DFT results

With HSE06-D3(BJ)//r2SCAN+rVV10, we obtain for the etch step (*O)SiF3 + CH3F(g) → *OCH3 + SiF4(g) (CH3F breaking the last Si-O back bond; once the site has reacted with 2 HF) on (101) surface of α-cristobalite SiO$_{2}$ with a single-silanol density of 4.9 nm⁻² (1.63 nm² cell) a computed electronic band gap of the thin slab prior to the step, with surface states included of 7.73 eV, a highest occupied level of the slab relative to the vacuum level before reaction of -9.20 eV, a pre-reaction lowest unoccupied energy level of the slab with respect to vacuum of -1.47 eV, a computed thin-slab band gap including surface states after the reaction step and removal of any gaseous product of 7.51 eV, an E$_{HOMO}$ of the reacted slab (E$_{vac}$ = 0, any gas product removed) of -8.67 eV and a slab LUMO energy vs. vacuum after reaction, with any gas-phase product removed of -1.17 eV.
With HSE06-D3(BJ)//r2SCAN+rVV10, we obtain for the etch step (*N)3Si(NH2) + H2O(g) → (*N)3Si(OH) + NH3(g) (H2O replacing NH2) on amorphous Si3N4 with 4.3 NH2 and 4.3 NH per nm² (at the Si that starts bonded to N at 1.72, N at 1.75, N at 1.77 and N at 1.77 Å, whose 1.72 Å bond breaks, 1.16 nm² cell) (remark: its edge-sharing tetrahedra may be unusually reactive; one patch of a glass that a learned potential made; one site of one small amorphous model; the surface is metastable, as it has a lower form) a computed thin-slab band gap including surface states after the reaction step and removal of any gaseous product of 4.46 eV, an E$_{HOMO}$ of the reacted slab (E$_{vac}$ = 0, any gas product removed) of -5.34 eV and a slab LUMO energy vs. vacuum after reaction, with any gas-phase product removed of -0.87 eV.
With HSE06-D3(BJ)//r2SCAN+rVV10, we obtain for the reaction N-H* + Si2Cl6 → N-Si(SiCl3)Cl2* + HCl (first ligand exchange; SiCl3 = trichlorosilyl) on NH$_{2}$/H-terminated Si(100)-(2×1) (one of each per dimer, all NH$_{2}$ on the same side of the dimer row) (1.18 nm² cell) (remark: its k-points omit Γ, so the gap may be too wide) a computed thin-slab band gap with surface states for the starting surface of 1.96 eV, a highest occupied level of the slab relative to the vacuum level before the reaction of -4.82 eV, a lowest unoccupied energy level of the starting slab with respect to vacuum of -2.85 eV, a computed E$_{LUMO}$ − E$_{HOMO}$ of the thin slab in the TS configuration (surface states counted) of 2.03 eV, a computed thin-slab band gap including surface states after the reaction and removal of any gaseous product of 1.99 eV and a post-reaction HOMO level of the slab relative to E$_{vac}$ (any gaseous by-product removed) of -5.26 eV.